Task: estimate the DD-PBE0 result for a substitutional nitrogen impurity (N_O) in amorphous InGaZnO4 prepared by melt quenching at 270 K/ps (O site, original bond lengths 1.88 Å (Ga), 2.08 Å (In), 2.28 Å (Zn), 2.36 Å (In)) (remark: a learned potential made the glass; not checked against measurements, and a related check on crystals missed; one site in one model).
Answer: ΔE_rxn of O vacancy filling (½N2 reference, charge 0 → -1, EF = EC, negative when favored) 0.10 eV and ΔE_rxn of O vacancy filling (½N2 reference, charge +2 → -1, EF = EC, negative when favored) -1.22 eV